Computed values

CsCrV2O7 (P2/c) / r2SCAN+U / shear modulus: 42 GPa / Young's modulus of elasticity: 104 GPa
triclinic Co₂As₂O₅ (P1̄) / r2SCAN+U / shear modulus: 28 GPa / Young's modulus of elasticity: 69 GPa
tetragonal Be₂GeSiN₄ (I4̄) / HSE06 hybrid DFT / calculated band gap Eg: 4.72 eV
tetragonal Zn₄TeSe₃ (I4̄2m) / r2SCAN meta-GGA / cell volume per atom: 24.1 Å3/atom